First-principles data

Sc-Ni-Al compound Sc3Ni2Al [P4/mmm, #123] by r2SCAN meta-GGA -> Sc 3d orbital occupancy per atom 1.9, occupied Sc 3d band center relative to the Fermi level -2.07 eV, Ni 3d orbital occupancy per atom 8.9, occupied Ni 3d band center relative to the Fermi level -2.10 eV, Al 3p orbital occupancy per atom 2.5, occupied Al 3p band center relative to the Fermi level -2.44 eV
rubidium thallium mercury bromide (RbTlHg2Br8) [P-1, #2] by r2SCAN+rVV10 -> Rb 4p orbital occupancy per atom 6.0, VBM-referenced center of mass of the occupied Rb 4p partial DOS -9.31 eV, Tl 6s orbital occupancy per atom 1.2, VBM-referenced center of mass of the occupied Tl 6s partial DOS -5.71 eV, Tl 6p orbital occupancy per atom 1.4, Hg 5d orbital occupancy per atom 10
Cs3TlO2 [Pmmn] by r2SCAN+rVV10 -> O 2p orbital occupancy per atom 5.2, VBM-referenced center of mass of the occupied O 2p partial DOS -1.02 eV
Ni-Ga compound Ni13Ga9 [C2/m, #12] by r2SCAN meta-GGA -> Ni 3d orbital occupancy per atom 8.9, occupied Ni 3d band center relative to the Fermi level -1.99 eV, Ga 4s orbital occupancy per atom 1.2, occupied Ga 4s band center relative to the Fermi level -7.20 eV, Ga 4p orbital occupancy per atom 2.4, occupied Ga 4p band center relative to the Fermi level -4.15 eV
manganese chromium vanadium oxide (Mn3Cr3V2O16) [P1, #1] by r2SCAN+U -> Mn 3d orbital occupancy per atom 4.8, VBM-referenced center of mass of the occupied Mn 3d partial DOS -4.54 eV, Cr 3d orbital occupancy per atom 4.0, VBM-referenced center of mass of the occupied Cr 3d partial DOS -2.70 eV, V 3d orbital occupancy per atom 2.8, VBM-referenced center of mass of the occupied V 3d partial DOS -4.46 eV
BaSnOS [Pbcm, #57] by r2SCAN+rVV10 -> Ba 5p orbital occupancy per atom 5.9, VBM-referenced center of mass of the occupied Ba 5p partial DOS -11.69 eV, Sn 5s orbital occupancy per atom 1.5, VBM-referenced center of mass of the occupied Sn 5s partial DOS -4.56 eV, Sn 5p orbital occupancy per atom 1.6, VBM-referenced center of mass of the occupied Sn 5p partial DOS -2.29 eV
Ba-Sr-Au compound BaSr2Au2 [P4/mbm, #127] by r2SCAN meta-GGA -> Ba 5p orbital occupancy per atom 6.0, occupied Ba 5p band center relative to the Fermi level -14.27 eV, Au 5d orbital occupancy per atom 9.9, occupied Au 5d band center relative to the Fermi level -4.61 eV
Ra3In2O5Br2 [I4/mmm] by r2SCAN meta-GGA -> In 5s orbital occupancy per atom 0.6, VBM-referenced center of mass of the occupied In 5s partial DOS -4.86 eV, In 5p orbital occupancy per atom 0.8, VBM-referenced center of mass of the occupied In 5p partial DOS -2.82 eV, O 2p orbital occupancy per atom 5.2, VBM-referenced center of mass of the occupied O 2p partial DOS -1.40 eV
Ge13Si16P3 [P1, #1] by r2SCAN meta-GGA -> P 3p orbital occupancy per atom 3.5, occupied P 3p band center relative to the Fermi level -5.68 eV
SmPtGe [Pmmn] by r2SCAN meta-GGA -> Ge 4p orbital occupancy per atom 2.9, occupied Ge 4p band center relative to the Fermi level -3.23 eV
Hf3Ni8Cu [R3m] by r2SCAN meta-GGA -> Hf 5d orbital occupancy per atom 3.2, occupied Hf 5d band center relative to the Fermi level -2.91 eV, Ni 3d orbital occupancy per atom 8.8, occupied Ni 3d band center relative to the Fermi level -2.18 eV, Cu 3d orbital occupancy per atom 9.7, occupied Cu 3d band center relative to the Fermi level -2.99 eV
NaAlP2S6 [Fdd2, #43] by r2SCAN meta-GGA -> Al 3p orbital occupancy per atom 1.7, P 3p orbital occupancy per atom 2.9, S 3p orbital occupancy per atom 4.6, VBM-referenced center of mass of the occupied S 3p partial DOS -2.14 eV